Computed values

Zr3RhIrIn3 (P-6) by r²SCAN => interband imaginary permittivity ε″ at 0.5 eV 45, interband imaginary permittivity ε″ at 0.75 eV 46, interband imaginary permittivity ε″ at 1 eV 46, interband imaginary permittivity ε″ at 1.25 eV 36, interband imaginary permittivity ε″ at 1.5 eV 31, interband imaginary permittivity ε″ at 2 eV 25
LaCu2 (P6/mmm) by r²SCAN => interband imaginary permittivity ε″ at 0.5 eV 43, interband imaginary permittivity ε″ at 0.75 eV 48, interband imaginary permittivity ε″ at 1 eV 53, interband imaginary permittivity ε″ at 1.25 eV 44, interband imaginary permittivity ε″ at 1.5 eV 19, interband imaginary permittivity ε″ at 2 eV 5.9
Y4Mg3Rh2 (P2/m) by r²SCAN => interband imaginary permittivity ε″ at 0.5 eV 80, interband imaginary permittivity ε″ at 0.75 eV 47, interband imaginary permittivity ε″ at 1 eV 30, interband imaginary permittivity ε″ at 1.25 eV 24, interband imaginary permittivity ε″ at 1.5 eV 22, interband imaginary permittivity ε″ at 2 eV 16
PdPtAuAl (P4mm) by r²SCAN => interband imaginary permittivity ε″ at 0.5 eV 28, interband imaginary permittivity ε″ at 0.75 eV 28, interband imaginary permittivity ε″ at 1 eV 26, interband imaginary permittivity ε″ at 1.25 eV 23, interband imaginary permittivity ε″ at 1.5 eV 16, interband imaginary permittivity ε″ at 2 eV 12
Zr7Ru3 (P6_3mc) by r²SCAN => interband imaginary permittivity ε″ at 0.5 eV 111, interband imaginary permittivity ε″ at 0.75 eV 77, interband imaginary permittivity ε″ at 1 eV 49, interband imaginary permittivity ε″ at 1.25 eV 35, interband imaginary permittivity ε″ at 1.5 eV 34, interband imaginary permittivity ε″ at 2 eV 31
TiPd2In2 (Pmmn) by r²SCAN => interband imaginary permittivity ε″ at 0.5 eV 50, interband imaginary permittivity ε″ at 0.75 eV 37, interband imaginary permittivity ε″ at 1 eV 27, interband imaginary permittivity ε″ at 1.25 eV 28, interband imaginary permittivity ε″ at 1.5 eV 36, interband imaginary permittivity ε″ at 2 eV 21
Sc4RhPt2 (R-3m) by r²SCAN => interband imaginary permittivity ε″ at 3 eV 7.2, interband imaginary permittivity ε″ at 5 eV 11
Ba2Pd4InSn3 (P-4m2) by r²SCAN => interband imaginary permittivity ε″ at 0.5 eV 75, interband imaginary permittivity ε″ at 0.75 eV 49, interband imaginary permittivity ε″ at 1 eV 32, interband imaginary permittivity ε″ at 1.25 eV 24, interband imaginary permittivity ε″ at 1.5 eV 20, interband imaginary permittivity ε″ at 2 eV 9.8
Sc2InSn (P4/mmm) by r²SCAN => interband imaginary permittivity ε″ at 0.5 eV 19, interband imaginary permittivity ε″ at 0.75 eV 16, interband imaginary permittivity ε″ at 1 eV 26, interband imaginary permittivity ε″ at 1.25 eV 19, interband imaginary permittivity ε″ at 1.5 eV 16, interband imaginary permittivity ε″ at 2 eV 16
TeSe (Pmmn) by r2SCAN+rVV10 => interband imaginary permittivity ε″ at 3 eV 7.0, interband imaginary permittivity ε″ at 5 eV 4.7
NiInSb (F-43m) by r²SCAN => interband imaginary permittivity ε″ at 0.5 eV 1.7, interband imaginary permittivity ε″ at 0.75 eV 12, interband imaginary permittivity ε″ at 1 eV 20, interband imaginary permittivity ε″ at 1.25 eV 21, interband imaginary permittivity ε″ at 1.5 eV 20, interband imaginary permittivity ε″ at 2 eV 45
Ca3ScIn4 (P4/mmm) by r²SCAN => interband imaginary permittivity ε″ at 3 eV 9.8, interband imaginary permittivity ε″ at 5 eV 5.3